At the PBEsol level, RuMo₂Si₆ (P-3m1) shows an E_f of -0.17 eV per atom.